{"formula": "V2CAs", "sg": "P63/mmc", "xc": "DFT (r2SCAN)", "density [g/cm³]": 6.66, "energy above competing phases [meV/atom]": 12, "cohesive energy [eV/atom]": 5.58, "states at Fermi level [per eV per atom]": 0.59, "measured": "density = 6.63 g/cm³ (theoretical density from lattice parameters)"}
{"formula": "Fe6Ga6Nd", "sg": "Immm", "xc": "DFT (r2SCAN)", "density [g/cm³]": 7.88, "energy above competing phases [meV/atom]": 38, "states at Fermi level [per eV per atom]": 0.52}
{"formula": "Au7Rb3", "sg": "Cmmm", "xc": "DFT (r2SCAN)", "density [g/cm³]": 9.86, "energy above competing phases [meV/atom]": -24, "cohesive energy [eV/atom]": 2.93, "states at Fermi level [per eV per atom]": 0.21}
{"formula": "Cu2S2SiTe2Zn", "sg": "C2", "xc": "DFT (r2SCAN)", "density [g/cm³]": 5.09, "energy above competing phases [meV/atom]": 77, "cohesive energy [eV/atom]": 3.43}